DFT results

crystal, symmetry, functional, remark, result
AgZn3, I4/mmm, HSE06, -, cell volume per atom 15.4 Å^3/atom
InAu₅Al, P4/mmm, LDA, doubtful: it includes the strain energy of another functional's geometry, ΔHf -0.21 eV per atom
MoRuNi₂, I4̄m2, r2SCAN+rVV10, -, cell volume per atom 12.4 Å^3/atom
In₄NSb₃, Amm2, HLE17, -, DOS near EF (about ±0.2 eV) 0.305 states/eV per atom